1. CH2NH2 adsorbed on the Mo(111) surface: rev-vdW-DF2 minimum bond length from adsorbed-species carbon to surface molybdenum 2.27 Å, minimum bond length from adsorbed-species nitrogen to surface molybdenum 2.28 Å, longest intra-adsorbate C-H bond length 1.13 Å, carbon–nitrogen bond length in the adsorbate 1.49 Å, nitrogen–hydrogen bond length in the adsorbate 1.03 Å